Calculations on MoZrNb2O8 (#25) with r2SCAN+rVV10 yield an electronic density of states near the Fermi level (within about 0.4 eV) of 0.814 states/eV per atom.
Calculations on MnSrCO2 (#47) with r²SCAN yield an electronic density of states near the Fermi level (within about 0.4 eV) of 0.152 states/eV per atom and a highest spin magnetic moment among all atomic sites of 2.593 Bohr magnetons.
With r²SCAN, we obtain for Fe4TeSO12 (Cmmm) an electronic density of states near the Fermi level (within about 0.4 eV) of 0.259 states/eV per atom, a spin polarization near the Fermi level of 23.46 % and a highest spin magnetic moment among all atomic sites of 3.383 Bohr magnetons.
Calculations on Co2LiS2O2 (#8) ((001) biaxial strain, ε∥ = +2.4%, ε⊥ = 0) with PBEsol (remark: doubtful) yield an electronic density of states near the Fermi level (within about 0.4 eV) of 0.598 states/eV per atom.
Calculations on VHfS4 (#187) (nonmagnetic calculation) with r²SCAN yield an electronic density of states near the Fermi level (within about 0.4 eV) of 0.451 states/eV per atom.
With PBEsol, we obtain for Mn5Si3-type Ti5Si3 an electronic density of states near the Fermi level (within about 0.4 eV) of 0.688 states/eV per atom.
With GFN1-xTB (tight binding), we obtain for NbMo3Se8 (P-6m2) an electronic density of states near the Fermi level (within about 0.4 eV) of 0.281 states/eV per atom.
Calculations on orthorhombic NiTiSi (#62) ((010) biaxial strain, ε∥ = -1.5%, ε⊥ = 0) with PBEsol yield an electronic density of states near the Fermi level (within about 0.4 eV) of 0.518 states/eV per atom, a strain energy of 8.462 meV atom⁻¹ and a ⟨σ∥⟩ (tension positive) of -6.942 GPa.